Task: estimate the rev-vdW-DF2 result for HfTeSe [P3m1].
Answer: volumetric mass density 7.76 g/cm³, energy relative to the most stable decomposition products 6 meV/atom and DOS(E_F) 0.20 per eV per atom